First-principles data

- β-Si3N4 (space group P63/m), Hf on Si's site next to Mg on Si's site, charge 0, atom: Mg with 4 N at 1.92 to 2.13 Å, part of the defect: r2SCAN ΔSCF (remark: such values missed their lab check, which had only other elements; the frozen core may make Mg's shifts 10 to 20% too large) core-level Mg 2p binding-energy shift (relative to Mg on Si's site at charge -2) 1.65 eV, initial-state part of the Mg 2p shift (relative to Mg on Si's site at charge -2) 1.67 eV, final-state (screening) part of the Mg 2p shift (relative to Mg on Si's site at charge -2) -0.02 eV